Crystal	Symmetry	Case	Method	Result
CdPb5S5Se	#156	+1% uniaxial strain along [0001]	DFT-HSE06	calculated band gap 0.95 eV
Al3Rh2	#164	-	PET-OMat-S (machine-learned potential)	cell volume per atom 15.6 Å³/atom